DFT results

YCo3B2 (P6/mmm) by LAK -> density of states N(E) averaged over approximately E$_F$ ± 0.2 eV 0.505 states/eV per atom
ordered Sc$_2$Si$_{0.5}$Ge$_{0.5}$S (I-4m2), keeping the Y$_4$SiGeS$_2$ lattice by r²SCAN -> mean nearest-neighbour distance 2.820 angstrom, average distance from the Sc site to its 6 nearest neighbors 2.860 angstrom
InCdSb (P6$_3$mc) by LDA (remark: doubtful) -> density of states N(E) averaged over approximately E$_F$ ± 0.2 eV 0.543 states/eV per atom
ordered Mg$_{0.5}$Zn$_{0.5}$Se (R3m) by PBEsol -> lowest optical phonon frequency at Γ (imaginary shown as negative) 49.54 cm-1, mean clamped-ion dielectric constant 6.013, lattice thermal conductivity at 300 K, averaged over x, y and z 11.30 W/m-K, lattice thermal conductivity κ$_⊥$ (normal to c) at 300 K 11.79 W/m-K, lattice contribution to the c-axis thermal conductivity at 300 K 10.33 W/m-K, isotopically pure lattice thermal conductivity κ$_{pure}$ at 300 K, averaged over x, y and z 11.85 W/m-K
RuCoNiAl$_3$ (P4mm), ε$_{biax}$ = -1% in the (001) plane by r2SCAN+rVV10 -> average volume per atom 11.9 Å³/atom
CdY2Ag (P4/mmm) by r²SCAN -> E$_{form}$ -0.37 eV/atom
NbRhGe (F-43m), [110] axis strained uniaxially by +0.5% by MS0 -> computed bandgap 0.87 eV
ZrCu2Pb2 (I4/mmm), on the lattice of ZrCu2Ge2 by PBEsol -> lowest optical phonon frequency at Γ (imaginary shown as negative) -68.47 cm-1
WRh$_3$ (I4/mmm), 5 GPa by PBEsol (remark: without LO-TO splitting) -> ω$_{max}$(Γ) 213 cm-1
CaInSiH (P3m1) by r²SCAN -> average volume per atom 19.9 Å³/atom
Mg$_2$Cd$_2$Zn$_2$SO$_5$ (C2) by PBEsol -> E$_{form}$ -1.49 eV/atom
GaSb4P2As3 (Imm2) by vdW-DF-cx (remark: doubtful: it includes the strain energy of another functional's geometry) -> E$_{form}$ 0.26 eV/atom
Ba3Hf2ZrO9 (Cmmm) by HSE06 -> computed minimum direct band gap 5.189 eV
ordered Al$_{0.5}$Ga$_{0.5}$P$_{0.5}$As$_{0.25}$Sb$_{0.25}$ (Pmm2) by LAK -> E$_{form}$ -0.48 eV/atom
AlBP$_2$ (Pmn2$_1$), [001] axis strained uniaxially by +2.4% by MACE-MPA-0 (machine-learned potential) -> strain-induced change in total energy 3.474 meV atom⁻¹, uniaxial stress (tension positive) 2.925 GPa
CdZnTe2 (R3m) by Stillinger-Weber (force field) -> average volume per atom 31.0 Å³/atom